Simulation summary

With DD-RSH-CAM, we obtain for a substitutional Ru impurity at the As site in monoclinic arsenic telluride (on the 4i site with 6 Te neighbours at a mean 2.87 Å) a nearest-neighbor Ru-Te distance (charge state 0) of 2.63 Å, an off-centre displacement of the Ru atom at charge 0 of 0.15 Å, a nearest-neighbor Ru-Te distance (charge state -1) of 2.61 Å and an off-centre displacement of the Ru atom at charge -1 of 0.13 Å.
With hybrid DFT (HSE06), we obtain for a substitutional Ru impurity at the Zn site in sphalerite zinc telluride a nearest-neighbor Ru-Te distance (charge state +1) of 2.56 Å, an off-centre displacement of the Ru atom at charge +1 of 0.07 Å, a nearest-neighbor Ru-Te distance (charge state 0) of 2.57 Å, an off-centre displacement of the Ru atom at charge 0 of 0.01 Å, a nearest-neighbor Ru-Te distance (charge state -1) of 2.65 Å and an off-centre displacement of the Ru atom at charge -1 of 0.03 Å.
Calculations on interstitial Ru in trigonal Te (P3121) with hybrid DFT (HSE06) yield a nearest-neighbor Ru-Te distance (charge state +2) of 2.54 Å, a nearest-neighbor Ru-Te distance (charge state +1) of 2.54 Å, a nearest-neighbor Ru-Te distance (charge state 0) of 2.56 Å and a nearest-neighbor Ru-Te distance (charge state -1) of 2.49 Å.